DFT results

crystal	symmetry	system	functional	remark	vacuum work function [eV]	expt.
tetragonal Fe5 Ir1(101)	#123	film 10.7 angstroms in thickness	DFT-PBEsol	-	4.29	-
trigonal Au1 Co1 In3(11-20)	#156	film 4.5 angstroms in thickness	HISS	-	4.28	-
rhombohedral Ba1 Ca2 Ga2 Zn2(11-20)	#166	film 11.4 angstroms in thickness	DFT-HSE06	-	3.20	-
monoclinic Pd3 Ta1(001)	#11	film 9.0 angstroms in thickness	HISS	-	4.74	-
NbPd2	Immm	(010) surface, 11.7 Å film	DFT (LDA)	-	4.73	-
Cr	Im-3m	(311) surface, 3.8 Å film	HLE17	doubtful: the run may have ended in a false, metastable or unconverged electronic or spin state	3.88	Cr (α, bcc, Im-3m): work function = 4.5 eV
cubic Ca6 O1 Sn2(111)	#225	film 22.5 angstroms in thickness	revTPSS	-	3.28	-
hexagonal Ga1 Mg1 Sc1(10-10)	#194	film 4.1 angstroms in thickness	HSE12s	-	3.44	-
orthorhombic ordered Sr0.5Ca0.5Ga(010)	#38	film 6.2 angstroms in thickness	DFT-r2SCAN	-	2.86	-
monoclinic Ca1 In2 Ni2(010)	#12	film 7.9 angstroms in thickness	DFT-PBEsol	-	3.84	-
tetragonal Ba1 Ca1 Sb1(100)	#129	film 7.4 angstroms in thickness	DFT-PBEsol	-	2.79	-
trigonal Co1 Mo1 Ni1(11-20)	#156	film 6.5 angstroms in thickness	vdW-DF-cx	-	4.38	-